[PBEsol] InIr2Nb2 (P4/mbm): density of states N(E) averaged over approximately EF ± 0.4 eV = 0.517 states/eV per atom
[r2SCAN] AuCaZn3 (C2/c): lattice constant a = 5.781 Å, unit-cell edge length b = 11.48 Å, c-axis length = 5.771 Å
[r2SCAN] CeCoGeH (P4/nmm), (100) face, d_slab = 9.9 Å: geometric slab thickness excluding atomic radii = 8.240 Å, minimum distance between any two atoms = 2.278 Å
[PBEsol] Fe3Mn2Pd (C2/m), (010) face, d_slab = 7.0 Å (remark: doubtful): net magnetic moment μ = 1.3 μB/atom
[v2-sregTM] Ag12AlMg3 (P4/mmm): density of states N(E) averaged over approximately EF ± 0.4 eV = 0.304 states/eV per atom
[AM05] Au, substitutional Y (Y_Au), 1/27 substitution (remark: doubtful: it includes the strain energy of another functional's geometry): substitutional energy = -2.2 eV
[PET-OMat-S (machine-learned potential)] Sc2SeS (R3m), (11-20) surface, 9.1 Å film: E_surf = 1.0 J/m2
[N12] Cl4F2K2Ru (C2/m), neutral Ru vacancy (V_Ru), 36-site supercell: total magnetic moment per cell = 6.001 μ_B, maximum spin magnetic moment on a single atom = 1.781 μ_B
[HSE06] SrAu2In (R-3m), Pb substituting for In, 1 in 8: substitutional energy = 0.6 eV
[r2SCAN] O2Si (P212121), substitutional Sn on the Si site (Sn_Si) (site 1 of 2), 12.5% Sn-doped: average of the 4 shortest interatomic distances from the doping site = 1.932 Å, volume change per atom = 4.963 %
[PET-MAD-S 1.6 (machine-learned potential)] Sr5Ga2Al3Sn (P-6m2), neutral Ga-on-Al antisite, 33-atom cell, from the pure elements: ΔEf = -0.2 eV
[PET-MAD-S 1.6 (machine-learned potential)] Ag2Au3In (Pmmn), (100) face, d_slab = 4.8 Å: E_surf = 0.7 J/m2
[HSE06] ZrPdSi (P-62m), (10-10) surface, 11.4 Å film: work function Φ = 3.2 eV
[PBEsol] ordered Mg0.25Cd0.75Se (P3m1), neutral Cd vacancy (V_Cd) (site 2 of 3), 32-site supercell (remark: doubtful: the moment doesn't fit the electron count, so bands are partly filled on this k-mesh): total magnetic moment per cell = 0.823 μ_B, maximum spin magnetic moment on a single atom = 0.150 μ_B
[rVV10] HTaTe2 (R3m), neutral H vacancy (V_H), 28-atom cell, chemical potentials of the pure elements: ΔEf = 0.5 eV
[PBEsol] AgGe3Sr (I4mm), (100) face, d_slab = 6.8 Å: E_surf = 0.7 J/m2
[HISS] CaCu2Al2 (I4/mmm), (100) surface, 4.1 Å film: calculated band-gap energy = 0.0 eV
[r2SCAN+SOC] ordered Pt3Ge1.5Si0.5 (Amm2), (010) face, d_slab = 3.5 Å (remark: doubtful: it includes the strain energy of another functional's geometry): E_surf = 0.9 J/m2
[PET-OMat-S (machine-learned potential)] Hf3Pt2Sc (Pmc21): average volume per atom = 20 Å3/atom
[optB86b-vdW] VWCr2 (P4/mmm), Nb substituting for W, 1 in 8 (remark: doubtful: it includes the strain energy of another functional's geometry): substitutional energy = 0.3 eV
[r2SCAN+SOC] AuIn (P63/mmc), (10-10) face, d_slab = 14.9 Å: work function Φ = 4.0 eV
[PBEsol+DMFT] AgNiTi (I4mm), substitutional Zn on the Ni site (Zn_Ni), 1/9 substitution: maximum long-time d-shell magnetic moment in the paramagnetic phase = 0.140 μ_B, maximum instantaneous local moment of a d shell = 1.663 μ_B
[PBEsol] Co2GePSr (I4mm), neutral Co interstitial (Co_i), 25-site supercell: density of states N(E) averaged over approximately EF ± 0.4 eV = 0.637 states/eV per atom
[PBEsol] Bi2CaO6 (P-31m), (11-20) face, d_slab = 11.1 Å: E_surf = 1.1 J/m2
[mBEEF] B2V2Zr (I4/mmm), (100) face, d_slab = 5.1 Å (remark: doubtful): work function Φ = 4.0 eV
[PET-OMat-S (machine-learned potential)] AlNZr2 MAX phase: average volume per atom = 17 Å3/atom
[PBEsol] Cd3K2P4Sn (P1), neutral Cd on the K site (Cd_K) (6-fold site), 30-site supercell: calculated HOMO-LUMO gap = 0.000 eV
[HSE06] Cl3CoRb (P63/mmc), substitutional Bi on the Co site (Bi_Co), 1/6 substitution (remark: doubtful: it includes the strain energy of another functional's geometry): substitutional energy = 2.3 eV
[HSE06] CoNiGe, (10-10) film, about 11 Å thick (on the ordered crystal's own axes): calculated band-gap energy = 0.0 eV
[r2SCAN] Ga3NiRh2 (P4/mmm), (110) face, d_slab = 8.5 Å: calculated band-gap energy = 0.0 eV
[WC] CaPtAl4 (P21/m), Pb substituting for Al (4-fold site), 1 in 16: density of states N(E) averaged over approximately EF ± 0.4 eV = 0.313 states/eV per atom
[HSEsol] Mg2O3Zn (Cmc21), (100) face, d_slab = 14.7 Å: calculated band-gap energy = 4.1 eV